Formula & Case & Functional & Remark & Core-level C 1s binding-energy shift (relative to C bonded to 3 H and Si in gaseous SiMe2(NMe2)2) [eV] \\
\hline
amorphous SiO2 with a surface OH density of 4.1 nm⁻² & C atom (in C5H15N2Si; bonded to 3 H and Si) of the adsorbed product of the step O-H* + SiMe2(NMe2)2 → O-SiMe(NMe2)2* + CH4, adsorbate coverage of 0.69 per nm² & HSE06 ΔSCF on r²SCAN+rVV10 geometries & not checked against measurements; one small patch, and a learned potential made the glass; the surface is metastable, as it has a lower form; the product may have lower forms & 0.46 \\